| Formula | Case | Method | Remark | Result |
|---|---|---|---|---|
| Hf0.5Zr0.5O2:Ca (Pca2₁, 3.12% cation-site substitution, 1.56% of O sites vacant for charge balance) | (111) layer under equibiaxial strain of 0%, one Zr16Hf15CaO63 special quasi-random cell, domain-wall-free switching through Pbcm with oxygen displaced across the cation layers | r²SCAN+rVV10 | - | volume per cation site (at the transition state) 33.09 Å³; calculated band gap (at the transition state) 3.8 eV |
| Al0.67Sc0.33N (wurtzite), In content 4.17% of cation sites | stress-free, Al30Sc16In2N48 SQS supercell, one configuration | r²SCAN+rVV10 | - | volume per cation site 23.40 Å³; c/a ratio 1.534; mean internal parameter u 0.3944 |
| monoclinic (P21/c) Hf0.5Zr0.5O2 with Ba on 3.12% of the cation sites and compensating vacancies on 1.56% of the O sites | clamped to the polar phase's (001) plane at -3% biaxial strain, in its own lowest orientation, one quasi-random Zr16Hf15BaO63 cell | r²SCAN+rVV10 | - | volume per cation site 33.48 Å³; mean in-plane stress (positive if tensile) -13.6 GPa |
| wurtzite ZnO with Be on 4.17% of the cation sites | stress-free, one quasi-random Zn46Be2O48 cell, lowest unconstrained path found for polarization reversal in 48 formula units | r²SCAN+rVV10 | - | volume per cation site (at the transition state) 23.39 Å³; c/a ratio (at the transition state) 1.613; calculated band gap (at the transition state) 1.3 eV |
| GaN (wurtzite), Lu content 16.7% of cation sites | (0001) film, εxx = εyy = +3%, single SQS cell (Ga40Lu8N48) | r²SCAN+rVV10 | - | volume per cation site 25.01 Å³; c/a ratio 1.518; mean internal parameter u 0.3919; mean in-plane stress (positive if tensile) 9.5 GPa |
| HfO2:Al (Pca2₁, 12.5% cation-site substitution, 3.12% of O sites vacant for charge balance) | stress-free, Hf28Al4O62 SQS supercell, one configuration | r²SCAN+rVV10 | a more distorted form of the stress-free polar phase is lower | volume per cation site 32.80 Å³; mean polar displacement of the anions from their fluorite sites 0.199 Å |
| polar orthorhombic (Pca21) HfO2 with Ta on 3.12% of the cation sites and N on 1.56% of the anion sites | stress-free, one quasi-random Hf31TaO63N cell, uniform polarization reversal with oxygen crossing the cation planes, through Pbcm | r²SCAN+rVV10 | - | volume per cation site (at the transition state) 32.27 Å³; calculated band gap (at the transition state) 4.2 eV |
| HfO2:Ba (Pca2₁, 3.12% cation-site substitution, 1.56% of O sites vacant for charge balance) | (001) film, εxx = εyy = +2%, single SQS cell (Hf31BaO63) | r²SCAN+rVV10 | - | volume per cation site 34.39 Å³; mean polar displacement of the anions from their fluorite sites 0.263 Å; mean in-plane stress (positive if tensile) 8.0 GPa |
| Al0.75Sc0.25N with 4.17% cation-site La doping in the layered-hexagonal (h-BN-type) phase, layers held planar | stress-free, Al34Sc12La2N48 SQS supercell, one configuration | r²SCAN+rVV10 | - | volume per cation site 22.18 Å³; c/a ratio 1.256 |
| polar orthorhombic (Pca21) HfO2 with Ti on 6.25% of the cation sites | polar-phase (001) in-plane lattice, ε∥ = -3%, this phase in its lowest-energy epitaxial orientation, single quasirandom Hf30Ti2O64 supercell | r²SCAN+rVV10 | - | volume per cation site 32.37 Å³; mean in-plane stress (positive if tensile) -4.8 GPa |
| ZnO (wurtzite), Mg content 66.7% of cation sites | uniform switching path through layered-hexagonal, (0001) film, ε_biax = +1%, one quasirandom Mg32Zn16O48 cell | r²SCAN+rVV10 | - | volume per cation site (at the transition state) 20.83 Å³; c/a ratio (at the transition state) 1.351; calculated band gap (at the transition state) 3.0 eV |
| neodymium-doped GaN, rocksalt phase, doping level 4.17% of cation sites | stress-free, Ga46Nd2N48 SQS supercell, one configuration | r²SCAN+rVV10 | - | volume per cation site 19.39 Å³ |
| polar orthorhombic (Pca21) ZrO2 with La on 6.25% of the cation sites and compensating vacancies on 1.56% of the O sites, with the dopants filling adjacent cation planes in turn, normal to the polar phase's c axis | stress-free, Zr30La2O63 cell | r²SCAN+rVV10 | - | volume per cation site 34.53 Å³; mean polar displacement of the anions from their fluorite sites 0.266 Å |
| t-Hf0.5Zr0.5O2:Sr (P42/nmc) with 3.12% Sr on the cation sublattice and 1.56% charge-compensating V_O on the O sublattice | polar-phase (111) in-plane lattice, ε∥ = +1%, this phase in its lowest-energy epitaxial orientation, single quasirandom Zr16Hf15SrO63 supercell | r²SCAN+rVV10 | the tetragonal cell is distorted, and is tetragonal only on average | volume per cation site 33.72 Å³; mean in-plane stress (positive if tensile) 1.2 GPa |
| Al0.75Sc0.25N (wurtzite), B content 4.17% of cation sites | zero stress, one Al34Sc12B2N48 SQS supercell, coherent switching path through the planar layered-hexagonal structure | r²SCAN+rVV10 | - | volume per cation site (at the transition state) 20.96 Å³; c/a ratio (at the transition state) 1.289; calculated band gap (at the transition state) 2.0 eV |
| Sr-doped m-ZrO2 (P21/c), 3.12 cat% Sr, with 1.56% compensating O vacancies | polar-phase (001) in-plane lattice, ε∥ = +2%, this phase in its lowest-energy epitaxial orientation, single quasirandom Zr31SrO63 supercell | r²SCAN+rVV10 | - | volume per cation site 35.48 Å³; mean in-plane stress (positive if tensile) -0.3 GPa |